First-principles data

DFT-HSE06 predicts that La_Zr in ZrSiO4 (zirconium silicate) in I4_1/amd, #141 (net spin 2 μB at charge +1 and 1 μB at charge 0) has a transition level above valence band (+1/0) of 0.16 eV and a transition level below conduction band (+1/0) of 6.30 eV.
HISS predicts that a single added water, H₂O or 2OH, in amorphous Ga–Zn–O (Ga:Zn = 2:1 at.) (mean over sites beside voids, Fermi level at the conduction band minimum, against water vapour) (remark: a learned potential made the glass; not checked against measurements, and a related check on crystals missed; without dispersion) has a formation energy (charge 0, as two hydroxyls) of -0.80 eV and a formation energy (charge 0, as a whole molecule) of -0.52 eV.
DFT-HSE06 predicts that Cr on Al's site in wurtzite AlN in P63mc (net spin 3 μB at charge 0 and 4 μB at charge -1) (remark: such values missed their lab check) has a relaxation energy (charge 0, from the geometry of charge -1) of 0.81 eV, a Huang Rhys factor (charge 0, from the geometry of charge -1) of 10, an effective phonon energy (charge 0, along the 0/-1 configuration coordinate) of 72 meV, a relaxation energy (charge -1, from the geometry of charge 0) of 0.81 eV, a Huang Rhys factor (charge -1, from the geometry of charge 0) of 11 and an effective phonon energy (charge -1, along the 0/-1 configuration coordinate) of 67 meV.
r²SCAN+rVV10 gives the band of the rock of NH2 bonded to Si (3 modes per cell) at the reacting site after the step N-H* + MoO2Cl2 → N-MoO2Cl* + HCl on NH2/H-terminated Si(100)-(2×1) (one of each per dimer, all NH2 on the same side of the dimer row) (1.2 nm² cell) (remark: the product may have lower forms) a harmonic wavenumber of the band's lowest mode of 834 cm-1, a harmonic wavenumber of the band's highest mode of 872 cm-1, a harmonic wavenumber (as seen by a field normal to the surface) of 841 cm-1 and a harmonic wavenumber (as seen by a field parallel to the surface) of 848 cm-1.
PBEsol on r²SCAN geometries gives Rh diffusion via vacancies in V2N (divanadium nitride) in P-31m, #162 (on V's site, paired with a vacancy of V, rich limits set by the pure elements or spontaneous vacancies, ignoring other compounds) (remark: the same calculation in r2SCAN missed its lab check; diffusion in real samples may be far faster) an activation energy of diffusion with equilibrium vacancies (V-rich) of 5.37 eV and an activation energy of diffusion with equilibrium vacancies (N-rich) of 3.69 eV.
r²SCAN-D4//ωB97X-D3(BJ) gives the gas-phase dissociative ionization e⁻ + VHEt3 → VEt3⁺ (rearranged) + H + 2 e⁻ (remark: not checked against measurements) a thermochemical threshold energy at 0 K of 8.33 eV.
DFT-r2SCAN gives InGaZnO4 (space group R3m) doped with 1.4×10²¹ cm⁻³ V on 11.1% of the In sites (crystal with Ga and Zn in separate layers, periodic array of neutral dopants, at the undoped r2SCAN lattice, site symmetry m, no spin-orbit coupling) (remark: not checked against measurements; another form is close in energy, and other methods may prefer it; the relaxation didn't fully converge) a mean energy of the second-lowest majority-spin V d level in the conduction band (above the valence band edge) of 4.32 eV, a bottom of the second-lowest majority-spin V d level in the conduction band (above the valence band edge) of 4.04 eV, a top of the second-lowest majority-spin V d level in the conduction band (above the valence band edge) of 4.50 eV, a filling of the second-lowest majority-spin V d level in the conduction band of 0.0 % and a share on V of the second-lowest majority-spin V d level in the conduction band of 59 %.
r²SCAN on HSE06 geometries gives Y on Ge's site in rutile GeO2 in P42/mnm (charge 0, spin 1/2, about Cs symmetry, nucleus: Ge with 6 O at 1.79 to 1.93 Å, 1.93 Å from the atom with the most spin) a quadrupole coupling eQVzz/h of ⁷³Ge of 24.4 MHz and a net spin on the atom (in its Voronoi cell) of -0.007 electrons.
RPBE ΔSCF on r²SCAN+rVV10 geometries predicts that a surface O atom (bonded to 3 Mo, and to Mo of the adsorbate; 0.1 Å above the adsorbate-free surface's top heavy atom) beside intact adsorbed MoOCl4 on Mo(110), with half a layer of O in threefold hollows (2×1) (coverage 0.89 per nm²) (remark: its lab check passed, but had no case like this; partly dissociated, with a bond stretched by over 18%; at best metastable, as a reacted form is lower) has a core-level O 1s binding energy (from the Fermi level, calibrated to one measured line) of 530.49 eV.
r²SCAN+rVV10 gives Mg,W-codoped polar orthorhombic ZrO2 (Pca2₁) with 3.12% Mg and 3.12% W on the cation sites (stress-free, one quasi-random Zr30MgWO64 cell, uniform polarization reversal through the tetragonal structure) a mean travel of the anions relative to the cations of 0.564 Å and an effective charge of an anion over its travel of -1.98 e.
PBEsol ΔSCF on r²SCAN+rVV10 geometries predicts that a surface In atom (bonded to 5 O, and to Cl of the adsorbate; 1.3 Å below the adsorbate-free surface's top heavy atom) beside reacted TaCl5 (split into Cl4Ta (on In and O) and Cl (on In)) on bare (111) slab of bixbyite-phase In2O3 (coverage 0.56 per nm²) (remark: its lab check passed, but had no case like this; its calibration, in a metal, may not carry over; other products may be lower) has a core-level In 3d5/2 binding energy (from the vacuum level of the adsorbate-free surface, calibrated to one measured line) of 449.77 eV.
r²SCAN+rVV10 with HSE06 band edges gives interstitial F in Ge4SeS3 in P-1 (an ordered alloy) (remark: a lower state may be missing) a zero phonon line (electron capture at charge 0) of 0.92 eV and a relaxation energy (electron capture at charge 0) of 0.50 eV.
transition-state theory on RPBE with r²SCAN+rVV10's prefactor predicts that a single W adatom on the Al_0.75Ta_0.25 top layer of Al(111) (remark: not checked against measurements; the adatom is metastable, as it's lower once it enters or rearranges the surface; the added element's arrangement is assumed) has a rate per path of hopping in the easiest direction (25 °C) of 0.00034 s⁻¹, a rate per path of hopping in the easiest direction (100 °C) of 0.54 s⁻¹, a rate per path of hopping in the easiest direction (250 °C) of 2400 s⁻¹ and a rate per path of hopping in the easiest direction (400 °C) of 260000 s⁻¹.
rev-vdW-DF2//r²SCAN+rVV10 predicts that the etch step (*Ge)GeBr3 + HBr(g) → *GeH + GeBr4(g) (HBr breaking the last Ge-Ge back bond; once the site has reacted with 2 HBr) on (100) germanium with a 2×1 dimer reconstruction and every dimer atom singly Br-terminated (1.28 nm² cell) (remark: r2SCAN+rVV10 missed its lab check on barriers; a barrierless path may exist; a higher saddle may lie on the way; includes the strain of a crowded layer; the saddle covers only a later part of the step) has an activation barrier (from the adsorbed state) of 0.51 eV, a transition-state energy (relative to the separated reactants) of 0.32 eV and an overall barrier (largest rise from any state to a later one, desorption included) of 0.51 eV.
rev-vdW-DF2 predicts that the band of the O-H stretch of weakly hydrogen-bonded OH bonded to Si (the 3rd highest in wavenumber of 3 such; one mode per cell) at the reacting site after the step O-H* + HfCp2Cl2 → O-Hf(C5H5)2Cl* + HCl on SiO2(101) (α-cristobalite, 4.9 single silanols/nm²) (1.6 nm² cell) (remark: such values missed their lab check in r2SCAN+rVV10; the product may have lower forms) has a harmonic wavenumber of 3545 cm-1.
DD-PBE0 on HSE06 geometries predicts that C on O's site next to Ga on Zr's site in monoclinic ZrO2 in P21/c (charge +2, spin 1/2, on the O site with 3 Zr at a mean 2.09 Å, about C1 symmetry, nucleus: C with 2 O at 1.34 Å, 1 Ga at 1.90 Å and 1 Zr at 2.68 Å, part of the defect and with the most spin) has an isotropic ¹³C hyperfine coupling a of 48.9 MHz, an axial ¹³C hyperfine coupling b (A∥ = a + 2b) of 45.0 MHz and a net spin on the atom (in its Voronoi cell) of 0.472 electrons.
LAK on r²SCAN geometries predicts that an In atom (bonded to 5 O at 2.08 to 2.16 Å) in amorphous mixed oxide of indium, gallium and zinc in the atomic proportions 3:2:1 (defect-free, quenched sample 6) (remark: such values missed their lab check, which had only other elements; a learned potential made the glass) has a quadrupole coupling C_Q of ¹¹⁵In of -124 MHz.
harmonic transition-state theory on optB88-vdW//rev-vdW-DF2 predicts that CH3CCH(a) → CH2CCH(a) + H(a) on the Rh(100) facet (remark: the same calculation in rev-vdW-DF2 missed its lab check on barriers) has a log10 of the forward rate constant in s⁻¹ (200 °C) of 6.9, a log10 of the forward rate constant in s⁻¹ (300 °C) of 7.8, a log10 of the forward rate constant in s⁻¹ (400 °C) of 8.5, a log10 of the backward rate constant in s⁻¹ (300 °C, per site at unit coverages) of 7.9 and a log10 of the reaction probability per collision from the gas (300 °C) of 0.0.
DFT-HSE06 gives vanadium (V, which isn't a vacancy) on Hf's site in monoclinic HfO2 in P21/c (charge -2, spin 3/2, about C1 symmetry, nucleus: O with 2 Hf at 1.99 to 2.01 Å and 1 V at 2.09 Å, 2.09 Å from the atom with the most spin) an isotropic ¹⁷O hyperfine coupling a of 1.65 MHz, an axial ¹⁷O hyperfine coupling b (A∥ = a + 2b) of 0.53 MHz, a quadrupole coupling eQVzz/h of ¹⁷O of -0.65 MHz, a field-gradient asymmetry η of 0.33, a net spin on the atom (in its Voronoi cell) of 0.033 electrons and a net s spin on the atom (in its PAW sphere) of -0.001 electrons.
HSE06 on r²SCAN geometries gives 3C-SiC (F-43m) with Se on 6.25% of the C sites (3.0×10²¹ cm⁻³) (periodic array of neutral dopants, at the undoped r2SCAN lattice, no spin-orbit coupling) (remark: not checked against measurements) a Fermi level above the conduction band edge (undoped host with as many electrons in rigid bands) of 1.439 eV and a density of states at the Fermi level (undoped host with as many electrons in rigid bands) of 7.9e+21 per eV per cm³.
PBEsol ΔSCF on r²SCAN geometries gives the Al_Hf-La_Hf complex in HfZrO4 (HZO) in Pc, #7 (polar orthorhombic phase, Hf and Zr in alternate (001) planes, charge -2, atom: O with 2 Zr at 2.02 to 2.19 Å and 1 Hf at 2.05 Å, 2.9 Å from the defect) (remark: such values missed their lab check) a core-level O 1s binding-energy shift (relative to the same site in the perfect crystal) of -1.03 eV and a core-level O 1s binding-energy shift (relative to the mean over O's sites in the perfect crystal) of -0.80 eV.
DFT-HSE06 gives Cr on Sn's site in rutile SnO2 in P42/mnm (charge -1, spin 3/2, about D2h symmetry, nucleus: O with 1 Cr at 2.02 Å and 2 Sn at 2.04 Å, 2.02 Å from the atom with the most spin, mean of 2 alike) an isotropic ¹⁷O hyperfine coupling a of 4.08 MHz, an axial ¹⁷O hyperfine coupling b (A∥ = a + 2b) of -0.89 MHz, a quadrupole coupling eQVzz/h of ¹⁷O of 6.53 MHz, a field-gradient asymmetry η of 0.19, a net spin on the atom (in its Voronoi cell) of 0.014 electrons and a net s spin on the atom (in its PAW sphere) of -0.002 electrons.
r²SCAN+rVV10//rev-vdW-DF2 gives Ru(C6H6)(chd) adsorbed on Ru(10-15) precovered with 5.9 O per nm² (1.69 nm² cell, chd: 1,3-cyclohexadiene) (remark: the same calculation in rev-vdW-DF2 missed its lab check on clean surfaces; the layer rearranges into a higher form than its reference, and a lower one may exist; an adsorbate's ring lies on the surface, and has nearly left its metal; an adsorbed state may be short-lived; the search may have missed a lower arrangement of the layer) a change in adsorption energy from the clean surface (positive if weaker) of 1.03 eV.
ωB97M-V/C-PCM//B3LYP-D4 predicts that the Ge–H bond of the SiGe model cluster Ge(SiH3)3–H oxidized by aqueous CH3C(O)OOH in the presence of HF (3 further explicit waters, etchant at 1 mol/L, its parts already together, one-step oxidation) (remark: this method missed its lab check; probably too high, as this functional overestimates saddles with a long O-O bond) has a Gibbs energy of the transition state relative to the separated reactants (Ge-O forms, H-O forms, Ge-H breaks and O-O breaks, 25 °C) of 137.4 kJ/mol.
PBE0-D3(BJ)//ωB97X-D3(BJ) gives the gas-phase dissociative electron attachment e⁻ + Ni(vtms)(CO)3 → Ni(vtms)(CO)2⁻ + CO (vtms: vinyltrimethylsilane) (remark: not checked against measurements; the double hybrid and the other functionals disagree) a thermochemical threshold energy at 0 K of 0.08 eV.
r²SCAN+rVV10 predicts that Zn_4 on single-layer MoSe2 (lowest form found, unreacted with the surface) (remark: this method missed its lab check) has a binding energy per atom against isolated adatoms (positive if bound) of 0.32 eV, an energy to detach one atom as an isolated adatom of 0.46 eV, an energy per atom relative to the bulk metal of 1.17 eV, a binding energy per atom against free atoms (positive if bound) of 0.52 eV and an energy to split into adsorbed clusters of 2 and 2 atoms of 0.80 eV.
r²SCAN molecular dynamics gives the recoil ejection of O from the surface of fluorinated anatase TiO2(101), with 5.2 terminal F and 5.2 bridging F per nm² (kick along the outward normal to the O atom, which has 3 O-Ti bonds to the surface and lies 1.99 Å below the highest atom, 1.16 nm² cell at 0 K, one trajectory after a recoil of 11.64 eV) a magnetic moment within the O's atomic spheres (at 4.6 fs) of 0.00 μB, a magnetic moment within the O's atomic spheres (at 9.59 fs) of 0.00 μB, a magnetic moment within the O's atomic spheres (at 14.62 fs) of 0.00 μB, a magnetic moment within the O's atomic spheres (at 22.68 fs) of 0.99 μB, a magnetic moment within the O's atomic spheres (at 32.88 fs) of 1.23 μB and a magnetic moment within the O's atomic spheres (at 43.87 fs) of 1.33 μB.
RPBE on r²SCAN+rVV10 geometries predicts that a short-circuited W(110)/ZrO2(001)/W(110) capacitor with a polar Pca2_1 film (8 cation planes thick, bcc W strained to fit the film, abrupt single-domain model, polarization counted from cubic fluorite, with 1/2 F added for each outermost cation at its top interface, polarized away from the top interface) (remark: the same calculation in HSE06 missed its lab check) has an electron barrier (interface that the polarization points away from) of 1.11 eV, an electron barrier (interface that the polarization points toward) of 1.67 eV, a hole barrier (interface that the polarization points away from) of 2.84 eV and a hole barrier (interface that the polarization points toward) of 2.28 eV.
DD-PBE0 on HSE06 geometries predicts that Zn_Si in zinc-blende SiGe (an ordered alloy, charge -1, spin 1/2, about Cs symmetry) (remark: probably depends on the cell's size) has a net spin on all the Ge atoms of 0.55 electrons, a net spin on all the Si atoms of 0.37 electrons and a net spin on all the Zn atoms of 0.07 electrons.
DFT-r2SCAN gives an O atom (bonded to 1 In and 2 Ga; 2.79 Å from the defect) at interstitial H (charge -1; as H on metal; nearest metals Zn at 1.7 Å, Ga at 2.0 Å, Zn at 2.0 Å, Ga at 3.1 Å and Zn at 3.2 Å) in amorphous In-Ga-Zn oxide (In:Ga:Zn = 2:1:2) (remark: not checked against measurements; a learned potential made the glass; usually not the lowest form at this charge; without the cell's charged background, about 0.2 eV higher per unit of positive charge; with the core hole its sign may differ) an initial-state O 1s binding-energy shift (relative to its element's mean in the defect-free film) of 0.10 eV and an initial-state O 1s binding-energy shift (relative to the same atom without the defect) of -0.31 eV.
r²SCAN+rVV10 on rescaled r²SCAN geometries predicts that the bound P–vacancy pair, with the vacancy on the N site, in TaN (tantalum nitride) in P-62m, #189 (remark: not checked against measurements; the small cell strains the interstitial, raising its energy) has a log10 of the vacancies per host atom needed to trap half of the P (100 °C) of -56.3, a log10 of the vacancies per host atom needed to trap half of the P (400 °C) of -31.0 and a log10 of the vacancies per host atom needed to trap half of the P (800 °C) of -19.3.
PW6B95-D3(BJ)//ωB97X-D3(BJ) predicts that the gas-phase reaction Cu(iPr-amd) + Cl → Cu(CH3CH(CH3)NC(CH2)NCH(CH3)CH3) + HCl (iPr-amd: N,N'-diisopropylacetamidinate) (remark: the same calculation in ωB97M-V missed its lab check on activation energies; a lower saddle may exist) has an activation enthalpy at 298 K (from separated reactants, doublet path) of -28.0 kJ/mol.